AgMg2InS4 [Cm] was studied in r2SCAN shifted to the HSE06 gap, where its n(0) equals 2.20, its high-frequency dielectric constant ε_∞ equals 4.84, its refractive index at 589 nm equals 2.35, its Δn(λ → ∞) equals 0.033, its birefringence at 589 nm equals 0.133 and its lowest photon energy with direct absorption coefficient α_dir ≥ 1 μm⁻¹ equals 1.93 eV.

Ac1 Ga1 O5 Sr2 [No. 140] was studied in r2SCAN shifted to the HSE06 gap, where its n(0) equals 1.92, its high-frequency dielectric constant ε_∞ equals 3.70, its refractive index at 589 nm equals 1.95, its Δn(λ → ∞) equals 0.016, its birefringence at 589 nm equals 0.018 and its Abbe number (ν_d) equals 44.

Within r2SCAN shifted to the HSE06 gap, Cu1 O8 Sc1 W2 [No. 15] is found to have a n(0) of 2.58, a high-frequency dielectric constant ε_∞ of 6.67, a refractive index at 589 nm of 3.34, a Δn(λ → ∞) of 0.313, a birefringence at 589 nm of 0.737 and a lowest photon energy with direct absorption coefficient α_dir ≥ 1 μm⁻¹ of 2.06 eV.

Within r2SCAN shifted to the HSE06 gap, Bi1 Mo1 O6 Y1 [No. 163] is found to have a n(0) of 2.50, a high-frequency dielectric constant ε_∞ of 6.24, a refractive index at 589 nm of 2.74, a Δn(λ → ∞) of 0.059, a birefringence at 589 nm of 0.043 and a lowest photon energy with direct absorption coefficient α_dir ≥ 1 μm⁻¹ of 2.52 eV.

C₂₄H₃₇AuCl₄O₁₀ [No. 2] was studied in r2SCAN+rVV10 shifted to the HSE06 gap, where its n(0) equals 1.76, its high-frequency dielectric constant ε_∞ equals 3.10, its refractive index at 589 nm equals 1.81, its Δn(λ → ∞) equals 0.169, its birefringence at 589 nm equals 0.196 and its lowest photon energy with direct absorption coefficient α_dir ≥ 1 μm⁻¹ equals 2.57 eV.

Within r2SCAN shifted to the HSE06 gap, Eu1 H2 O4 Si1 [No. 122] is found to have a n(0) of 1.71, a high-frequency dielectric constant ε_∞ of 2.92, a refractive index at 589 nm of 1.74, a Δn(λ → ∞) of 0.039, a birefringence at 589 nm of 0.044 and an Abbe number (ν_d) of 34.

AgBS2 [C2/c] was studied in r2SCAN+rVV10 shifted to the HSE06 gap, where its n(0) equals 2.41, its high-frequency dielectric constant ε_∞ equals 5.80, its refractive index at 589 nm equals 2.54, its Δn(λ → ∞) equals 0.176, its birefringence at 589 nm equals 0.194 and its lowest photon energy with direct absorption coefficient α_dir ≥ 1 μm⁻¹ equals 2.82 eV.

Na2Nb4O7(SeO3)4 [P-1] was studied in r2SCAN shifted to the HSE06 gap, where its n(0) equals 1.99, its high-frequency dielectric constant ε_∞ equals 3.98, its refractive index at 589 nm equals 2.05, its Δn(λ → ∞) equals 0.073, its birefringence at 589 nm equals 0.080 and its Abbe number (ν_d) equals 23.

C₁₈H₁₂F₄ [No. 2] was studied in r2SCAN+rVV10 shifted to the HSE06 gap, where its n(0) equals 2.15, its high-frequency dielectric constant ε_∞ equals 4.63, its Δn(λ → ∞) equals 1.372, its birefringence at 589 nm equals 3.221, its lowest photon energy with direct absorption coefficient α_dir ≥ 1 μm⁻¹ equals 2.25 eV and its calculated blueshift of the absorption onset from the bandgap equals 0.09 eV.

Al1 H1 Te1 [No. 1] was studied in r2SCAN+rVV10 shifted to the HSE06 gap, where its n(0) equals 2.42, its high-frequency dielectric constant ε_∞ equals 5.86, its refractive index at 589 nm equals 2.62, its Δn(λ → ∞) equals 0.247, its birefringence at 589 nm equals 0.317 and its lowest photon energy with direct absorption coefficient α_dir ≥ 1 μm⁻¹ equals 3.09 eV.

Within r2SCAN+rVV10 shifted to the HSE06 gap, Fr1 Rb1 Sb3 [No. 69] is found to have a n(0) of 3.37, a high-frequency dielectric constant ε_∞ of 11.3, a refractive index at 589 nm of 2.84, a Δn(λ → ∞) of 1.794, a birefringence at 589 nm of 1.159 and a lowest photon energy with direct absorption coefficient α_dir ≥ 1 μm⁻¹ of 0.38 eV.

Ag1 Ba1 Bi1 Sr1 [No. 216] was studied in r2SCAN+rVV10 shifted to the HSE06 gap, where its n(0) equals 5.59, its high-frequency dielectric constant ε_∞ equals 31.3, its refractive index at 589 nm equals 3.12, its lowest photon energy with direct absorption coefficient α_dir ≥ 1 μm⁻¹ equals 0.71 eV, its calculated blueshift of the absorption onset from the bandgap equals 0.48 eV and its lowest photon energy with direct absorption coefficient α_dir ≥ 10 μm⁻¹ equals 0.71 eV.

Within r2SCAN+U shifted to the HSE06 gap, Ca1 Mn2 O14 P4 [No. 1] is found to have a n(0) of 1.75, a high-frequency dielectric constant ε_∞ of 3.05, a refractive index at 589 nm of 1.81, a Δn(λ → ∞) of 0.229, a birefringence at 589 nm of 0.309 and an Abbe number (ν_d) of 13.

Within r2SCAN+rVV10 shifted to the HSE06 gap, RaCd2P2 [P-3m1] is found to have a n(0) of 3.17, a high-frequency dielectric constant ε_∞ of 10.0, a refractive index at 589 nm of 3.81, a Δn(λ → ∞) of 0.068, a birefringence at 589 nm of 0.095 and a lowest photon energy with direct absorption coefficient α_dir ≥ 1 μm⁻¹ of 1.34 eV.

Al1 Sc1 Se3 [No. 40] was studied in r2SCAN+rVV10 shifted to the HSE06 gap, where its n(0) equals 2.46, its high-frequency dielectric constant ε_∞ equals 6.07, its refractive index at 589 nm equals 2.68, its Δn(λ → ∞) equals 0.138, its birefringence at 589 nm equals 0.212 and its lowest photon energy with direct absorption coefficient α_dir ≥ 1 μm⁻¹ equals 2.52 eV.

F6 Ni1 Sr2 [No. 136] was studied in r2SCAN+U shifted to the HSE06 gap, where its n(0) equals 1.45, its high-frequency dielectric constant ε_∞ equals 2.11, its refractive index at 589 nm equals 1.46, its Δn(λ → ∞) equals 0.022, its birefringence at 589 nm equals 0.023 and its Abbe number (ν_d) equals 85.